Computed values

Task: estimate the optB88-vdW//r2SCAN+rVV10 result for the reaction Ru(chd)(CO)3 → C9H7O3Ru* + H* (by C-H scission; Ru(chd)(CO)3 = tricarbonyl(1,3-cyclohexadiene)ruthenium) at a full inhibitor layer of butanal (bound by butanal → C4H7O* + ½ H2; 3.8 per nm²), less one molecule per cell, on bare Ru(0001) surface (simulation cell cross-section 1.57 nm²) (remark: not checked against measurements; an unconfirmed saddle; the inhibitors move aside, over an unknown barrier).
Answer: TS energy relative to separated reactants 0.00 eV, activation barrier relative to the adsorbed state 0.88 eV and change in transition-state energy due to the inhibitor (inhibited − uninhibited, most favorable site on each) 2.14 eV